First-principles data

We ran r2SCAN on carbon incorporated on the aluminum sublattice in Ni2Al3 (P-3m1, no. 164) (Al 1a site) and found that its ΔV_rel, 180-site supercell is -7.8 Å^3, its distance from the point-defect atom to the closest nickel atom is 1.96 Å, its off-center displacement of the C defect atom is 0.44 Å and its QTAIM charge of the C defect atom is -0.86 e.